Within DFT-PBE, a (010) slab of marcasite iron ditelluride [Pnnm] (12.3-Å-thick slab) (remark: doubtful: it includes the strain energy of another functional's geometry) is found to have a surface energy of 0.9 J/m². A (11$\bar{2}$0) slab of AlGaP$_{2}$ [P3m1] (11.7-Å-thick slab) was studied in MACE-MPA-0 (machine-learned potential), where its surface energy equals 0.7 J/m². Within DFT-PBE, the (010) surface of W3MoSi8 [Cmmm] (7.9 Å film) is found to have a surface energy of 2.4 J/m². Within DFT-PBE, the (010) surface of Sn3SiGe2C6 [Cm] (15.3 Å film) is found to have a surface energy of 1.8 J/m². A (110) slab of CsCl-type caesium bromide (6.0-Å-thick slab) was studied in r2SCAN+D3(BJ) (remark: doubtful: it includes the strain energy of another functional's geometry), where its surface energy equals 0.2 J/m². Within DFT-r2SCAN, a (10$\bar{1}$0) slab of Os$_{2}$Hf Laves phase (9.0-Å-thick slab) (remark: doubtful: it includes the strain energy of another functional's geometry) is found to have a surface energy of 3.0 J/m². A (100) slab of AlGa$_{2}$In$_{2}$As$_{5}$ [Imm2] (4.1-Å-thick slab) was studied in DFT-PBE (remark: doubtful: it includes the strain energy of another functional's geometry), where its surface energy equals 0.4 J/m². Within DFT-PBE, a (11$\bar{2}$0) slab of Al$_{4}$GaAs$_{5}$ [R3m] (6.1-Å-thick slab) is found to have a surface energy of 0.7 J/m². Within DFT-r2SCAN, a (110) slab of SnTiSe$_{4}$ [Imma] (5.2-Å-thick slab) (remark: doubtful: it includes the strain energy of another functional's geometry) is found to have a surface energy of 0.2 J/m². Within DFT-PBEsol, a (001) slab of Zn$_{2}$Cu$_{3}$ [Immm] (13.3-Å-thick slab) (remark: doubtful: it includes the strain energy of another functional's geometry) is found to have a surface energy of 1.8 J/m². Within r2SCAN+rVV10, a (010) slab of NbTaHfC$_{3}$ [Imm2] (9.0-Å-thick slab) (remark: doubtful: it includes the strain energy of another functional's geometry) is found to have a surface energy of 1.9 J/m². A (11$\bar{2}$0) slab of beta-tellurium(VI) oxide (5.1-Å-thick slab) was studied in MACE-MPA-0 (machine-learned potential), where its surface energy equals 0.9 J/m². Within WC, a (10$\bar{1}$0) slab of anti-NiAs-type niobium(III) nitride (10.3-Å-thick slab) (remark: doubtful: it includes the strain energy of another functional's geometry) is found to have a surface energy of 2.6 J/m². Within DFT-PBE, a (110) slab of Nb$_{3}$Ta [Fm$\bar{3}$m] (11.7-Å-thick slab) is found to have a surface energy of 2.2 J/m². A (10$\bar{1}$1) slab of GeSb$_{2}$Se$_{2}$Te$_{2}$ [R$\bar{3}$m] (3.5-Å-thick slab) was studied in r2SCAN+rVV10 (remark: doubtful: it includes the strain energy of another functional's geometry), where its surface energy equals 0.5 J/m². Within DFT-PBEsol, a (010) slab of NiPdSi$_{2}$ [Pmn2$_{1}$] (10.7-Å-thick slab) is found to have a surface energy of 1.9 J/m². Within DFT-PBE, a (11$\bar{2}$0) slab of HgCdSTe [P3m1] (8.9-Å-thick slab) is found to have a surface energy of 0.1 J/m². The (001) surface of rock-salt ZrN [Fm-3m] (11.4 Å film) was studied in DFT-r2SCAN, where its surface energy equals 1.5 J/m². A (010) slab of WNb [Cmmm] (11.4-Å-thick slab) was studied in BLYP (remark: doubtful: it includes the strain energy of another functional's geometry), where its surface energy equals 2.1 J/m². Within DFT-PBEsol, the (010) surface of SnSiO4 [Cmmm] (12.9 Å film) is found to have a surface energy of 1.2 J/m². A (001) slab of Mo$_{4}$Nb$_{3}$ [C2/m] (14.2-Å-thick slab) was studied in DFT-PBE, where its surface energy equals 2.9 J/m². Within DFT-PBE, a (001) slab of PdSeS [P2$_{1}$/c] (11.1-Å-thick slab) (remark: doubtful: it includes the strain energy of another functional's geometry) is found to have a surface energy of 0.6 J/m². Within DFT-r2SCAN, a (001) slab of orthorhombic chromium monoboride (11.6-Å-thick slab) (remark: doubtful: it includes the strain energy of another functional's geometry) is found to have a surface energy of 3.7 J/m². Within vdW-DF, the (11-20) surface of MgCdS2 [R3m] (8.1 Å film) (remark: doubtful: it includes the strain energy of another functional's geometry) is found to have a surface energy of 0.6 J/m². Within AM05, a (001) slab of moganite (silicon(IV) oxide) (3.4-Å-thick slab) (remark: doubtful: it includes the strain energy of another functional's geometry) is found to have a surface energy of 0.9 J/m². As measured, SiO2 (amorphous) has a mean surface energy of 0.259 J/m² (296 K, heat of solution). Within DFT-r2SCAN, a (100) slab of NbTi$_{2}$Zr$_{2}$N$_{5}$ [C2/m] (17.9-Å-thick slab) (remark: doubtful: it includes the strain energy of another functional's geometry) is found to have a surface energy of 2.6 J/m². Within MACE-MPA-0 (machine-learned potential), a (010) slab of m-hafnium(IV) oxide (10.4-Å-thick slab) is found to have a surface energy of 2.4 J/m². The (010) surface of KLaC2O6 [Cm] (10.4 Å film) was studied in DFT-PBEsol, where its surface energy equals 0.3 J/m². Within DFT-PBE, a (110) slab of WAg$_{4}$O$_{4}$ [I4/mmm] (9.9-Å-thick slab) (remark: doubtful: it includes the strain energy of another functional's geometry) is found to have a surface energy of 0.3 J/m². A (110) slab of blue gold (In$_{2}$Au) (4.6-Å-thick slab) was studied in DFT-PBE (remark: doubtful: it includes the strain energy of another functional's geometry), where its surface energy equals 0.6 J/m². A (11$\bar{2}$0) slab of CdMgTe$_{2}$ [P3m1] (7.0-Å-thick slab) was studied in PET-OMat-S (machine-learned potential), where its surface energy equals 0.2 J/m². Within DFT (LDA), a (110) slab of LiAsSe$_{2}$ [C2/m] (16.2-Å-thick slab) (remark: doubtful: it includes the strain energy of another functional's geometry) is found to have a surface energy of 0.3 J/m².